* Na₂LiO₉ in Imm2, orthorhombic: PBEsol enthalpy of formation -0.64 eV/atom
* Cs2MnI5Br in I4mm: MS-PBEl enthalpy of formation -1.04 eV/atom
* TaSi₂ in P4/nmm, tetragonal: WC enthalpy of formation -0.41 eV/atom; vs lab value: TaSi2 (P6222): formation enthalpy -28.466 kcal/mol (298 K)
* LaNi₂As₂ in P-3m1, trigonal: PBEsol enthalpy of formation -0.74 eV/atom
* WTiSiN in Pmm2: r2SCAN enthalpy of formation -0.47 eV/atom
* Ti₂AlC in R-3m, rhombohedral: HSE06 (remark: doubtful: it includes the strain energy of another functional's geometry) enthalpy of formation -0.80 eV/atom
* NaBaIrH₆ in F-43m, cubic: PET-MAD-S 1.6 (machine-learned potential) enthalpy of formation -0.60 eV/atom
* WTiNb2C4 in Pmm2: HSE06 (remark: doubtful: it includes the strain energy of another functional's geometry) enthalpy of formation -0.18 eV/atom